| Formula | Symmetry | Functional | Volume [Å³/atom] |
|---|---|---|---|
| rhombohedral HNaSe | #160 | PBEsol | 18.7 |
| orthorhombic Ba2O5Y2 | #46 | B3LYP+SOC | 19.0 |